Calculated properties

According to RPBE, Sb grain-boundary diffusion in fcc Ir along the Σ5 (210)[001] symmetric tilt boundary (remark: the same calculation in r2SCAN missed its lab check) has a relative energy of substitutional Sb, referenced to the most stable Sb state there of 0.00 eV, an energy of the Sb_Ir–V_Ir pair relative to the most stable Sb state there of 0.09 eV and a ΔE of the Sb interstitial or interstitialcy vs. the most stable Sb configuration there of 1.63 eV. According to r²SCAN, silver at an interstitial site (Ag_i) in ScAl7N8 (Cm) (an ordered alloy) has a QTAIM charge of the Ag atom with the defect in the +3 charge state of 0.62 e, a QTAIM charge of the Ag atom with the defect in the +2 charge state of 0.45 e, a QTAIM charge of the Ag atom with the defect in the +1 charge state of 0.14 e and a QTAIM charge of the Ag atom with the defect in the -1 charge state of -0.88 e. At the r²SCAN level, a Ga dangling bond with three N back-bonds plus an added O atom near the interface between SiO2 and the polar faces of GaN (0.7 Å into the GaN from interface 1, the Ga face, (0001), of GaN against SiO2) (remark: one site in one model; shallow levels aren't counted; a lower structure may be missing; the passivant also bonds to other atoms) shows a thermodynamically stable charge state for E_F at the GaN valence band maximum of 1 e and a q (E_F at GaN CBM) of -1 e. According to harmonic transition-state theory on r²SCAN+rVV10//rev-vdW-DF2, the elementary step SiH3CH3* → SiH2CH3* + H* on the Rh-precovered (20.2 per nm²) Si-terminated RhSi(011) surface of MnP type, axes b < a < c (1.58 nm² cell) (remark: the same calculation in rev-vdW-DF2 missed its lab check on clean surfaces' barriers; the saddle has no imaginary mode on a rigid slab; the saddle is mainly another motion than the bond's breaking; further bonds break past the saddle) has a log10 of the reverse rate constant in s⁻¹ at 300 °C, per site at unit coverages of -7.6 and a log10 of the reactive uptake coefficient per gas-surface collision at T = 300 °C of 0.0. At the r²SCAN on r²SCAN+rVV10 geometries level, an F atom (in F4W; bonded to W; one of 3 alike) of the adsorbed product of the step WF5* → WF4* + F* (earlier: WF6 dissociates at its bond to F) on bare w-ZnO(10-10) (coverage 0.75 per nm²) (remark: the product may have lower forms; less sure, as electrons probably drifted into a level that the hole pulls down) shows a final-state partial charge on F from Bader analysis, including the charge of the core hole of 0.03 e and a number of electrons gained by the adsorbate on core-hole formation from Bader analysis, which overestimates the charge transfer of 0.35. At the r²SCAN+rVV10 level, the etch step (*O)2SiF2 + HF(g) → (*O)SiF3 + *OH (HF breaking the Si-O back bond, with a neighbouring group of the surface as the proton's relay; once the site has reacted with 1 HF) on a-SiO2 slab carrying 1.4 free OH per nm² of surface (at the Si that starts bonded to F at 1.58, F at 1.58, O at 1.59 and O at 1.60 Å, whose 1.60 Å bond breaks, 1.45 nm² cell) (remark: not checked against measurements; one patch of a glass that a learned potential made; one site of one small amorphous model; other bonds change too; the surface is metastable, as it has a lower form) shows a relative energy of the product (separated reactants = 0) of -0.07 eV. At the r²SCAN on r²SCAN+rVV10 geometries level, a surface Hf atom (bonded to 6 O, and to Cl of the adsorbate; 0.8 Å below the adsorbate-free surface's top heavy atom; one of 4 alike) beside reacted NbCl5 (split into Cl4Nb (on Hf and O) and Cl (on Hf)) on bare (-111) surface of monoclinic HfO2 (coverage 0.76 per nm²) (remark: other products may be lower) shows a ground-state QTAIM charge of Hf of 2.62 e, a final-state partial charge on Hf from Bader analysis, including the charge of the core hole of 2.73 e and a spread of the Hf 4f7/2 initial-state shifts across like atoms (highest minus lowest) of 0.16 eV. According to optB88-vdW//rev-vdW-DF2, BH3 adsorbed on Pt(111) (remark: the same calculation in rev-vdW-DF2 missed its lab check on binding energies) has a G_ads (harmonic), 10 Pa, 200 °C of -0.96 eV, a G_ads (harmonic), 10 Pa, 300 °C of -0.71 eV and a G_ads (harmonic), 10 Pa, 400 °C of -0.47 eV. According to r²SCAN molecular dynamics, the recoil ejection of As from the surface of InAs(110) surface without adsorbates (kick along the outward normal to the As atom, which has 3 As-In bonds to the surface and is outermost, 1.57 nm² cell at 0 K, one trajectory after a recoil of 6.863 eV) has a restoring force on the arsenic atom at t = 13.93 fs of 2.41 eV/Å, a restoring force on the arsenic atom at t = 25.8 fs of 3.15 eV/Å, a restoring force on the arsenic atom at t = 42.39 fs of 2.68 eV/Å, a restoring force on the arsenic atom at t = 62.58 fs of 1.46 eV/Å, a restoring force on the arsenic atom at t = 86.14 fs of 1.07 eV/Å and a restoring force on the arsenic atom at t = 112.88 fs of 0.60 eV/Å. According to r²SCAN, hydrogen at an interstitial site (H_i) in Ta (P42/mnm) (another low site, H next to 4 Ta, 1.93 Å from the nearest ideal Ta site) has a QTAIM atomic charge q(H) of -0.68 e and a hydrogen atomic volume V from Bader partitioning of 4.8 Å^3. According to r²SCAN, polar orthorhombic (Pca21) ZrO2 with Si on 3.12% of the cation sites and Sn on 3.12% of the cation sites (stress-free, one quasi-random Zr30SiSnO64 cell) (remark: not checked against measurements) has a lattice parameter a of 5.315 angstrom, a b-axis lattice parameter of 5.059 angstrom and a c-axis lattice parameter of 5.085 angstrom. At the r²SCAN level, molybdenum on the scandium sublattice at the (113)[1-10] symmetric tilt CSL boundary (Σ = 11) in the L1_2 phase of Al3Sc (one solute atom per 1.11 nm²) (remark: not checked against measurements) shows a ΔW_sep per solute atom (Rice-Wang), solute at the most stable site of either fracture surface, negative for embrittlement of 0.21 eV, a ΔW_sep (solute at its lowest-energy fracture-surface site) of 0.03 J/m2 and a free surface segregation energy E_seg (bulk Al3Sc substitutional reference, solute in its lowest-energy site on either fracture surface, exothermic negative) of -0.61 eV. At the PBEsol on HSE06 geometries level, Hf on La's site next to interstitial O in hexagonal La2O3 (P-3m1) (charge 0, spin 1/2, about Cs symmetry, nucleus: La with 7 O at 2.37 to 2.71 Å, 2.56 Å from the atom with the most spin, mean of 2 alike) (remark: this charge is never the stable one) shows a site spin magnetisation (Voronoi-cell integration) of -0.001 electrons. At the HSE06-D3(BJ)//r²SCAN+rVV10 level, the etch step CF3I(g) → I and CF3, at the surface (CF3I breaking its C-I bond) on single-layer MoS2 with one upper-sublayer S vacancy per 16 upper-sublayer S atoms (1.40 nm² cell) (remark: not checked against measurements) shows an initial-state adsorption energy E_ad (negative for binding) of -0.53 eV and a relative energy of the product (separated reactants = 0) of -0.54 eV. According to r²SCAN+rVV10, polar orthorhombic (Pca21) HfO2 with Ca on 3.12% of the cation sites and Nb on 6.25% of the cation sites (stress-free, one quasi-random Hf29Nb2CaO64 cell, uniform polarization reversal through the tetragonal structure) (remark: this method missed its lab check; real films switch at far lower fields) has a forward intrinsic coercive field (maximum-slope estimate from the switching path) of 16.5 MV/cm and a backward-switching intrinsic E_c, from the steepest gradient of the energy–polarization path of 16.5 MV/cm. According to PBEsol on HSE06 geometries, the beryllium-calcium pair (Be_Ga–Ca_Ga) in monoclinic Ga2O3 (charge -1, spin 1/2, on the Ga site with 4 O at a mean 1.84 Å and the Ga site with 6 O at a mean 2.00 Å, about C1 symmetry, nucleus: Ga with 6 O at 1.92 to 2.06 Å, 2.06 Å from the atom with the most spin) (remark: the isotropic part lacks core polarization) has a Fermi contact term for ⁶⁹Ga of -46.3 MHz and a ⁶⁹Ga anisotropic hyperfine parameter b (A∥ = a + 2b) of 0.49 MHz. At the HSE level, the fluorine-titanium pair (F_O–Ti_Hf) in HfZrO4 (Pc) (an ordered alloy, in its lowest form at each charge) (remark: not checked against measurements) shows a hydrostatic strain-induced shift in formation energy for charge state q = +1 at ΔV/V = -1.5%, with E_F at the valence band maximum of -80 meV, a hydrostatic strain-induced shift in formation energy for charge state q = +1 at ΔV/V = +1.5%, with E_F at the valence band maximum of 58 meV, a change in defect formation energy at -2% biaxial strain in the (001) plane for charge state +1, with the Fermi level at the VBM of -168 meV, a change in defect formation energy at +2% biaxial strain in the (001) plane for charge state +1, with the Fermi level at the VBM of 27 meV, a change in defect formation energy at -1% strain under uniaxial stress along [100], charge state +1, Fermi level at the VBM of 16 meV and a change in defect formation energy at +1% strain under uniaxial stress along [100], charge state +1, Fermi level at the VBM of -27 meV. According to rev-vdW-DF2//r²SCAN+rVV10, the etch reaction YF3(s) + 2 CO(g) → YF3(CO)2(g) of bulk crystalline YF3 (Pnma) (remark: only r2SCAN+rVV10 has a lab check's verdict) has a ΔE_rxn per atom removed (overall reaction) of 3.16 eV. At the RPBE//rev-vdW-DF2 level, the loss of one H atom from adsorbed N(CH3)2 to the Co/Si-terminated CoSi2(110) surface, leaving CH3NCH2* and H* (remark: not checked against measurements) shows an energy change of the surface reaction, each species adsorbed on its own of 0.12 eV. According to HSE06-D3(BJ)//r²SCAN+rVV10, the reaction N2H4(g) → NH2* + NH2* (dissociative adsorption; NH2 goes to the Al adatom and NH2 to the N rest atom) at an adatom and the nearest rest atom (bare Al and bare N) on clean AlN(000-1) with a 2×2 Al-adatom reconstruction (1.00 nm² cell) (remark: r2SCAN+rVV10 missed its lab check on barriers) has an activation energy with respect to the adsorbed reactant of 1.56 eV, a ΔE‡ measured from the infinitely separated reactants of -0.68 eV and a reverse activation energy of 2.60 eV. At the r²SCAN+rVV10 with HSE06 band edges + a hydrogenic model with r²SCAN's band mass level, a lanthanum atom occupying a cadmium lattice site (La_Cd) in zinc-blende CdTe (remark: spin-orbit coupling matters here, and is left out; less sure for a partly filled d or f shell; this method missed its lab check) shows a (0/+) defect level above the top of the valence band of 1.56 eV and a (0/+) defect level below the bottom of the conduction band of 0.01 eV. At the DD-RSH-CAM level, a sodium atom occupying an indium lattice site (Na_In) in InAl3As4 (P-43m) (an ordered alloy) (remark: a further charge may be stable) shows a q_max (stable charge states) of 0.00 e and a q_min (lowest stable charge state) of -2 e. According to RPBE//rev-vdW-DF2, cyclo[C(CHCH3)CHCHCHCH]* -> cyclo[C(CHCH2)CHCHCHCH]* + H* on Al-terminated Ni2Al3(10-11) has an E_a from the adsorbed reactant of 1.25 eV and an apparent activation barrier, referenced to the gas-phase reactant of -0.31 eV. According to r²SCAN+rVV10, iron cluster (n = 6) on a bare NiAl(110) substrate (lowest flat-lying form) has a minimum Fe-Fe interatomic distance in the cluster of 2.34 angstrom, a d_min to surface Ni of 2.30 angstrom, a sum of the Bader charges of the cluster atoms of -0.28 e, a net Hirshfeld spin moment of the cluster of 19.0 μ_B and a cluster adhesion energy referenced to the unrelaxed gas-phase cluster in its supported shape (positive means bound) of 12.74 eV.